[HSE06 hybrid DFT] c-indium oxide, Bi-on-In substitution (Bi_In), charge +1, spin 1/2, on the In site with 6 O at a mean 2.19 Å, about C2 symmetry, nucleus: In with 6 O at 2.11 to 2.26 Å, 3.44 Å from the atom with the most spin, mean of 2 alike: NQCC of ¹¹⁵In = 155 MHz, EFG asymmetry parameter η = 0.51, net spin within the atom's Voronoi cell = -0.001 electrons, s-projected spin magnetization within the atom's PAW sphere = -0.001 electrons, p-orbital spin population in the atom's PAW sphere = -0.002 electrons
[HSE06 hybrid DFT] monoclinic hafnium oxide in P21/c, No. 14, In-Ta pair (In_Hf–Ta_Hf), charge -1, spin 1/2, about C1 symmetry, nucleus: In with 7 O at 2.11 to 2.41 Å, part of the defect, 3.27 Å from the atom with the most spin: NQCC of ¹¹⁵In = 78.7 MHz, EFG asymmetry parameter η = 0.52, net spin within the atom's Voronoi cell = 0.006 electrons, s-projected spin magnetization within the atom's PAW sphere = 0.006 electrons, p-orbital spin population in the atom's PAW sphere = 0.001 electrons
[r2SCAN on HSE06 geometries] IGZO in P2/m, No. 10, oxygen divacancy (v_O–v_O), Ga and Zn ordered in rows, charge +1, spin 1/2, on the O site with 3 In and 1 Zn at a mean 2.12 Å and the O site with 3 In and 1 Zn at a mean 2.12 Å, about C2h symmetry, nucleus: In with 5 O at 2.12 to 2.20 Å, with the most spin, mean of 2 alike (remark: this charge is never the stable one): NQCC of ¹¹⁵In = 146 MHz, net spin within the atom's Voronoi cell = 0.131 electrons